Computed values

PBEsol run on Mg-Ni-Au compound Mg4NiAu2 in R-3m, No. 166 finished: K_0 = 77 GPa
HSE06 run on Cu3AsS4 in I-42m, N substituting for S, 1 in 16 (remark: doubtful: it includes the strain energy of another functional's geometry) finished: ΔE_sub = 2.69 eV
r2SCAN run on CaAg4P2 (calcium silver phosphide) in Cmmm, No. 65, neutral P vacancy defect, cell size N_atoms = 35 finished: mean density of states in a window of roughly ±0.4 eV centred on E_F = 0.228 states/eV per atom
r2SCAN+rVV10 run on SrVSi2O7 in P21/m, No. 11 finished: calculated width of the largest electronic gap close to E_F = 1.964 eV, calculated occupied-unoccupied gap = 1.964 eV